Compound  Space group  Case  Theory  Result
Zn4VPN6  Cm  -  MACE-MPA-0 (machine-learned potential)  wavenumber of the lowest-lying optical phonon at the Brillouin zone centre (negative if imaginary) 113.5 1/cm
Hg$_{3}$Se$_{2}$Te  P3m1  cell parameters taken from Cd$_{3}$Se$_{2}$Te  PET-OMAD-S (machine-learned potential)  wavenumber of the lowest-lying optical phonon at the Brillouin zone centre (negative if imaginary) 11.40 1/cm
K$_{4}$H$_{3}$F  I4/mmm  under an applied pressure of 3 GPa  GGA-PBEsol  wavenumber of the lowest-lying optical phonon at the Brillouin zone centre (negative if imaginary) 83.80 1/cm; mean high-frequency relative permittivity 2.697; long-wavelength index of refraction (isotropic average) 1.642; birefringence Δn (n$_{e}$ − n$_{o}$) -0.006
Pt2Cu5Ni  I4/mmm  -1% biaxial strain in the (100) plane  PET-OMAD-S (machine-learned potential)  wavenumber of the lowest-lying optical phonon at the Brillouin zone centre (negative if imaginary) 63.00 1/cm
NbWTe4  P2/m  -  r2SCAN+rVV10  wavenumber of the lowest-lying optical phonon at the Brillouin zone centre (negative if imaginary) -40.90 1/cm
In$_{2}$Al$_{2}$N$_{3}$P  Cm  uniaxial strain ∥ [001]: +0.5%  GGA-PBEsol  wavenumber of the lowest-lying optical phonon at the Brillouin zone centre (negative if imaginary) 84.82 1/cm
MgYAu$_{2}$Cd$_{2}$ intermetallic  P$\bar{3}$m1  -  GGA-PBEsol  wavenumber of the lowest-lying optical phonon at the Brillouin zone centre (negative if imaginary) 51.30 1/cm
Ge$_{13}$C  I$\bar{4}$m2  -  r2SCAN meta-GGA  wavenumber of the lowest-lying optical phonon at the Brillouin zone centre (negative if imaginary) 52.36 1/cm